{"formula": "La2Pd5 intermetallic", "sg": "#66", "xc": "DFT (r2SCAN)", "ρλ along the worst axis [×10⁻¹⁶ Ω m²]": 57.5}
{"formula": "Ba2GaSi", "sg": "P21/m", "xc": "DFT (r2SCAN)", "ρλ along the worst axis [×10⁻¹⁶ Ω m²]": 163, "spin polarization of the current [%]": 22}
{"formula": "Mg2Ag3Zn intermetallic", "sg": "#65", "xc": "DFT (r2SCAN)", "ρλ along the worst axis [×10⁻¹⁶ Ω m²]": 11.7}
{"formula": "ytterbium chromium manganese phosphide YbCrMnP2", "sg": "#119", "xc": "DFT (r2SCAN)", "ρλ along the worst axis [×10⁻¹⁶ Ω m²]": 26.3, "spin polarization of the current [%]": -47}
{"formula": "CeNiGa intermetallic", "sg": "#189", "xc": "DFT (r2SCAN)", "ρλ along the worst axis [×10⁻¹⁶ Ω m²]": 51.4}
{"formula": "Sc3OS", "sg": "#63", "xc": "DFT (r2SCAN)", "ρλ along the worst axis [×10⁻¹⁶ Ω m²]": 29.5}
{"formula": "Hf2Zr intermetallic", "sg": "#139", "xc": "DFT (r2SCAN)", "ρλ along the worst axis [×10⁻¹⁶ Ω m²]": 9.49}
{"formula": "ordered V3Ge0.75Si0.25", "sg": "#47", "xc": "DFT (r2SCAN)", "ρλ along the worst axis [×10⁻¹⁶ Ω m²]": 12.0, "spin polarization of the current [%]": -12}